{"formula": "Ca2YCu4Ge4", "sg": "No. 71", "xc": "r²SCAN", "real part of the dielectric constant at a wavelength of 633 nm": 2.2, "imaginary part of the dielectric function at 633 nm": 13}